Simulation summary

r2SCAN with spin–orbit coupling run on rhombohedral Cd4TeSe3 (R3m, no. 160) finished: Eg (r2SCAN+SOC) = 0.27 eV
r2SCAN+rVV10 run on K3LaSm2S6 (C2/m) finished: energy separation between the two highest valence bands = 0.00 eV
r2SCAN+U run on CsFeCl3·2H2O (Pcca) finished: conduction-band density-of-states effective mass = 21 m0, effective density of states for electrons at T = 300 K = 2.4e+21 cm^-3, energy difference from the first conduction band to the next with the same spin = 0.00 eV, effective mass (holes) = 11 m0, hole DOS effective mass = 10 m0, effective density of states in the valence band at 300 K = 8.3e+20 cm^-3
r²SCAN run on trigonal Mg3Ni9GeC2 (P-3m1, no. 164) finished: 2p orbital population per C atom (occupied states) = 3.6, mean energy of the filled carbon 2p states measured from the Fermi level = -5.89 eV